Simulation summary

We ran HSEsol on CdIn4I4Br2 (P4/mnc) and found that its volume is 33.3 Å³ per atom.